compound & space group & method & result & measured \\
\hline
tetragonal Fe$_6$Pd & P4/nmm & r2SCAN meta-GGA & ρ$_{calc}$ 8.52 g/cc; energy relative to the most stable decomposition products 0 meV per atom; cohesive energy E$_c$ 4.62 eV atom⁻¹; N(E$_F$) 0.66 per eV per atom & - \\
hexagonal NbNi$_2$As$_3$ & P6$_3$/mmc & r²SCAN+rVV10 & ρ$_{calc}$ 7.88 g/cc; energy relative to the most stable decomposition products 109 meV per atom; cohesive energy E$_c$ 4.67 eV atom⁻¹; N(E$_F$) 0.29 per eV per atom & - \\
Ba3RhAs3 & Cmcm & r2SCAN meta-GGA & ρ$_{calc}$ 5.77 g/cc; energy relative to the most stable decomposition products 248 meV per atom; cohesive energy E$_c$ 3.84 eV atom⁻¹; N(E$_F$) 0.41 per eV per atom & - \\
hexagonal MgTe & P6$_4$22 & r²SCAN+rVV10 & ρ$_{calc}$ 4.25 g/cc; energy relative to the most stable decomposition products 85 meV per atom; cohesive energy E$_c$ 3.10 eV atom⁻¹ & MgTe (phase not stated): cohesive energy 132 kcal/mol, or 2.86 eV per atom (four-coordinate structure); MgTe (wurtzite, P63mc): density 3.85 g/cm³ \\
Cr2SnTe5 & P3m1 & r²SCAN+rVV10 & ρ$_{calc}$ 6.40 g/cc; energy relative to the most stable decomposition products 53 meV per atom; cohesive energy E$_c$ 3.24 eV atom⁻¹; N(E$_F$) 0.32 per eV per atom & - \\
triclinic SrAg$_2$SnO$_4$ & P$\bar{1}$ & r2SCAN meta-GGA & ρ$_{calc}$ 6.98 g/cc; energy relative to the most stable decomposition products 34 meV per atom; cohesive energy E$_c$ 4.34 eV atom⁻¹; N(E$_F$) 0.05 per eV per atom & - \\
orthorhombic BaZnAs$_2$O$_5$ & Cmcm & r2SCAN meta-GGA & ρ$_{calc}$ 4.84 g/cc; cohesive energy E$_c$ 4.48 eV atom⁻¹ & - \\
tetragonal CuBeO$_2$ & P$\bar{4}$m2 & r²SCAN+U & ρ$_{calc}$ 4.98 g/cc; energy relative to the most stable decomposition products 31 meV per atom & - \\
La4AsO2 & C2/m & r²SCAN+rVV10 & ρ$_{calc}$ 6.14 g/cc; energy relative to the most stable decomposition products 56 meV per atom; cohesive energy E$_c$ 5.93 eV atom⁻¹; N(E$_F$) 0.36 per eV per atom & - \\
Li2Zn3P2H2 & P21 & r2SCAN meta-GGA & ρ$_{calc}$ 3.46 g/cc; cohesive energy E$_c$ 2.49 eV atom⁻¹ & - \\
triclinic Co$_3$WN$_5$ & P$\bar{1}$ & r2SCAN meta-GGA & ρ$_{calc}$ 6.18 g/cc; energy relative to the most stable decomposition products 172 meV per atom; cohesive energy E$_c$ 5.11 eV atom⁻¹; N(E$_F$) 0.41 per eV per atom & - \\
Nd2PdPb & Pm & r2SCAN meta-GGA & ρ$_{calc}$ 9.04 g/cc; energy relative to the most stable decomposition products 50 meV per atom; N(E$_F$) 0.64 per eV per atom & - \\
orthorhombic MgGa$_2$TiO$_6$ & Pna2$_1$ & r2SCAN meta-GGA & ρ$_{calc}$ 4.88 g/cc; energy relative to the most stable decomposition products 10 meV per atom; cohesive energy E$_c$ 5.57 eV atom⁻¹ & - \\
rhombohedral Al$_2$BN$_3$ & R3m & r2SCAN meta-GGA & ρ$_{calc}$ 3.29 g/cc; energy relative to the most stable decomposition products 327 meV per atom; cohesive energy E$_c$ 5.84 eV atom⁻¹ & - \\
monoclinic Sc$_2$Mn$_2$CoGa & C2/m & r2SCAN meta-GGA & ρ$_{calc}$ 5.63 g/cc; energy relative to the most stable decomposition products 61 meV per atom; cohesive energy E$_c$ 4.02 eV atom⁻¹; N(E$_F$) 0.60 per eV per atom & - \\
orthorhombic LiC$_{10}$ & Cmmm & r2SCAN meta-GGA & ρ$_{calc}$ 2.16 g/cc; cohesive energy E$_c$ 7.08 eV atom⁻¹; N(E$_F$) 0.148 per eV per atom & - \\